HSE06 with spin–orbit coupling run on ScCl3 (space group R-3), holes finished: maximum power factor divided by relaxation time at 300 K = 8.4 ×10¹⁰ W/(m K² s), maximum power factor divided by relaxation time at 600 K = 18 ×10¹⁰ W/(m K² s), maximum power factor divided by relaxation time at 900 K = 26 ×10¹⁰ W/(m K² s)
r²SCAN run on Zn2TeS (space group Cm) (remark: signs depend on the cell's orientation) finished: electro-optic coefficient r33 = -1.14 pm/V, electro-optic coefficient r13 = -0.99 pm/V, electro-optic coefficient r62 = 0.98 pm/V, electro-optic coefficient r21 = 0.97 pm/V
r²SCAN run on Ga2SiSe (space group I-42d) finished: maximum longitudinal piezoelectric modulus e = 0.46 C/m2, maximum longitudinal piezoelectric strain coefficient = 4.8 pC/N, maximum shear piezoelectric coefficient d = 8.5 pC/N, absolute hydrostatic piezoelectric constant dh = 0.0 pC/N, largest longitudinal piezoelectric voltage constant = 37.0 mV m/N, highest electromechanical coupling constant K² (thickness mode) = 1.3 %
r2SCAN+U run on Ca2Co(BO3)2 (space group C2/m) finished: average phonon frequency of the Ca atoms = 198 1/cm, average phonon frequency of the Co atoms = 211 1/cm, average phonon frequency of the B atoms = 903 1/cm, average phonon frequency of the O atoms = 472 1/cm